DFT (r2SCAN) predicts that LaRh3Ga2 (space group P6/mmm) has a lattice constant a of 5.640 Å, a lattice constant c of 3.807 Å, a density of 9.294 g/cm³ and a mean distance to the nearest neighbour of 2.630 Å.
DFT (r2SCAN) predicts that Nb2VMo (space group Fm-3m) has a volume of 16 Å³ per atom.
DFT-LDA predicts that SrBi2O6 (space group P-31m) (+4.5% equibiaxial strain in (10-10)) has a calculated smallest direct gap of 1.456 eV.
DFT (r2SCAN) gives BaLaPt2Bi2 (space group P-3m1) a lowest optical phonon at the zone centre (negative if imaginary) of 40.59 cm⁻¹.
r2SCAN+SOC gives La2CuSi (space group Pmmm) (remark: doubtful) a mean Fermi velocity of 3.581 10⁵ m/s.
AM05 predicts that Au2AsPSe8 (space group C2) has a calculated band gap of 0.3 eV.
hybrid DFT (HSE06) predicts that ordered RbAlSi0.5Ge0.5 (space group Amm2) has a volume of 31 Å³ per atom.
DFT (PBEsol) gives BeCdSe2 (space group Cm) a mean electron mass of 0.15 electron masses.
MACE-MPA-0 (machine-learned potential) predicts that Si5C (space group P3m1) ((0001) biaxial strain, ε_∥ = +1.6%, ε_⊥ = 0) has a lowest optical phonon at the zone centre (negative if imaginary) of 100.3 cm⁻¹.
r2SCAN+SOC predicts that In2Al2NSb3 (space group P-4m2) has a volume of 27 Å³ per atom.
hybrid DFT (HSE06) gives MgZn2As2 (space group P-3m1) (remark: doubtful: it includes the strain energy of another functional's geometry) an energy of formation of -0.4 eV per atom.
hybrid DFT (HSE06) gives SnSi2Ge4C (space group Pm) a volume of 20 Å³ per atom.
r2SCAN+D3(BJ) predicts that ordered Mg2.5Cd0.5Zn2Sn (space group I4/mmm) ((001) biaxial strain, ε_∥ = +2.4%, ε_⊥ = 0) has a density of states within about 0.4 eV of the Fermi level of 0.330 states/eV per atom, an energy relative to the unstrained cell of 7.766 meV/atom and a mean in-plane stress, positive in tension of 2.765 GPa.
r2SCAN+D4 predicts that Ag4HClBr2 (space group P2/m) has a volume of 19 Å³ per atom.
DFT (PBEsol) predicts that CaTl2I4 (space group C2/m) has a shortest distance from I to its first shell of neighbours of 3.083 Å and a longest distance from I to its first shell of neighbours of 3.437 Å.
HSEsol predicts that ordered Sn0.5Ge0.5 (space group P6_3mc) (uniaxially strained by +0.5% along [0001]) has a density of states within about 0.2 eV of the Fermi level of 0.009 states/eV per atom.